With ωB97M-V/SMD//B3LYP-D4 with no outer waters, we obtain for the monoanion [WO2(C2H4NO2)(OH)2]⁻ in water solution (distorted octahedral, singlet, ligand bound by 1 amine N and 1 carboxyl O; ligand, in any protonation state: glycinate) a W–ligand Wiberg bond order (carboxyl O donor) of 0.33, a W–N(amino) WBI of 0.26, a lowest Wiberg bond index (WBI) among the tungsten–oxo bonds of 1.56, a highest W–oxo Wiberg bond order of 1.62, a minimum W–OH Wiberg bond order of 0.71 and a maximum W–OH Wiberg bond index of 0.72.